Calculated properties

We ran r²SCAN+U on Cr2VO5 [C2/c, no. 15] and found that its largest atomic magnetic moment is 2.34 Bohr magnetons, its magnetization is 0.00 T and its energy change from FM to the most stable non-FM ordering is -8 meV per magnetic atom.

When Co3ZnH [Pm-3m, no. 221] is calculated with DFT (r2SCAN), the calculated bandgap energy is 0.00 eV.

In the lab, Li2WO4 (R-3) shows an optical gap of 4.1 eV (direct allowed Tauc fit, UV-Vis Kubelka-Munk Tauc plot). When Li2WO4-IV [C2/c] is calculated with hybrid DFT (HSE06), the calculated bandgap energy is 5.38 eV.

We ran r²SCAN+rVV10 on Ba2MgZn3Bi4 [C222, no. 21] (wavelength: 633, thickness: 10) and found that its solar absorptance of a flat surface is 53 %, its visible light transmission (VLT) at 10 nm film thickness is 19 %, its spectral width of the hyperbolic region is 0.00 eV and its polarization contrast in reflectance at 633 nm is 12 points.

When RbMgAlF6 [P4mm] is calculated with hybrid DFT (HSE06), the V/N is 14.2 Å³/atom.

When K2NiF4-type dicalcium germanate is calculated with r²SCAN+rVV10, the modulus of elasticity in shear is 99 GPa and the E-modulus is 245 GPa.

We ran DFT-PBE on V3Fe3B2C [P-62m, no. 189] and found that its magnetization M is 0.09 Bohr magnetons per atom.

When a (0001) slab of Li3Nd2LuSe2S4 [P-3m1, no. 164] is calculated with DFT (r2SCAN) (remark: 4f levels left out), the ionisation energy is 4.59 eV.

We ran hybrid DFT (HSE06) on K2HgO2 [I4/mmm] and found that its calculated bandgap energy is 3.42 eV.

We ran DFT (r2SCAN) on Ba2AcNbO6 [Fm-3m] and found that its formation energy is -3.21 eV per atom.

We ran DFT (r2SCAN) on GdRh2Si [Pnma, no. 62] and found that its density is 9.68 g/cm^3, its E_compound − E_competing phases is 68 meV per atom, its cohesive energy (E_coh) is 5.89 eV per atom and its D(EF) is 0.29 per eV per atom.

We ran DFT (r2SCAN) on ZrFe2P2 [I4/mmm, no. 139] (without spin polarization) and found that its modulus of elasticity in shear is 134 GPa and its E-modulus is 335 GPa.

We ran DFT-PBE on Rb4Au3I7 [C2/m, no. 12] and found that its magnetization M is 0.00 Bohr magnetons per atom.

We ran DD-RSH-CAM with spin-orbit coupling on Rb2NaInBr6 [Fm-3m, no. 225] and found that its calculated bandgap energy is 4.79 eV.

When Heusler Pd2MnGe [Fm-3m] is calculated with DFT (r2SCAN), the density is 9.55 g/cm^3, the E_compound − E_competing phases is 59 meV per atom, the cohesive energy (E_coh) is 4.25 eV per atom and the D(EF) is 0.41 per eV per atom.

When α-MoCl3 [C2/m] is calculated with r²SCAN+D4, the largest atomic magnetic moment is 1.66 Bohr magnetons, the magnetization is 0.00 T and the energy change from FM to the most stable non-FM ordering is -209 meV per magnetic atom.

We ran hybrid DFT (HSE06) on AgTeO3 [P21/m, no. 11] and found that its formation energy is -0.68 eV per atom.

When AgTe (empressite, Pnma) is measured, the density is 7.51 g/cm³ (298 K, specific gravity). When AgTe [Cmcm, no. 63] is calculated with DFT (r2SCAN), the density is 7.25 g/cm^3, the E_compound − E_competing phases is 95 meV per atom, the cohesive energy (E_coh) is 2.54 eV per atom and the D(EF) is 0.48 per eV per atom.

When HeCoF3 [P4/mbm, no. 127] (transition: Néel) is calculated with r²SCAN+U fit to orders, mean field, the molecular-field Néel point (fit to ordered spin states) is 809 K.

We ran r²SCAN+rVV10 on Rb2Na3TlSe4 [P42/nnm, no. 134] (without spin polarization) and found that its formation energy is -1.09 eV per atom.

We ran DFT-PBE on CoAsO4 [P21/c, no. 14] and found that its density is 5.88 g/cm^3, its E_compound − E_competing phases is 5 meV per atom and its cohesive energy (E_coh) is 4.46 eV per atom.

We ran r²SCAN+U on Li2MoO3 [C2/m] and found that its largest atomic magnetic moment is 1.01 Bohr magnetons, its magnetization is 0.00 T and its energy change from FM to the most stable non-FM ordering is -100 meV per magnetic atom.

We ran DFT-PBE on magnesium selenite [P213, no. 198] and found that its magnetization M is 0.00 Bohr magnetons per atom.

We ran r²SCAN+rVV10 on CoAlSb2Se6 [Pmn21] and found that its formation energy is -0.47 eV per atom.

Measurements on NiMnF6 (LiSbF6 type, R-3) find a saturation moment per atom of 0.569 μB (4.2 K, magnetization vs 1/H). When NiMnF6 [I4/m, no. 87] is calculated with r²SCAN+U, the largest atomic magnetic moment is 2.57 Bohr magnetons, the magnetization is 0.57 T and the energy change from FM to the most stable non-FM ordering is 15 meV per magnetic atom.

We ran r²SCAN+rVV10 on Ag2MnO4Cl [P4/nmm, no. 129] and found that its V/N is 15.2 Å³/atom.

When K6LaSb3 [C2/m] is calculated with r²SCAN+rVV10, the E_compound − E_competing phases is 38 meV per atom.

When Nb3B4H4 [Cmmm, no. 65] (without spin polarization) is calculated with DFT (r2SCAN), the density is 5.36 g/cm^3, the cohesive energy (E_coh) is 5.29 eV per atom and the D(EF) is 0.15 per eV per atom.

We ran DFT (r2SCAN) on montebrasite (LiAl(PO4)(OH)) and found that its formation energy is -2.56 eV per atom.

When A15 Mo3Ge [Pm-3n, no. 223] is calculated with DFT (r2SCAN), the bulk modulus B0 is 253 GPa.

We ran HSE06 with spin-orbit coupling on TlLuMg3S5 [R3m, no. 160] and found that its calculated bandgap energy is 2.37 eV.

We ran r²SCAN+U+V on Cs2Co3S4 [Ibam, no. 72] (element: Co) and found that its mean U_LR (r2SCAN) is 5.54 eV and its metal–ligand ⟨V⟩ (LR, r2SCAN) is 0.25 eV.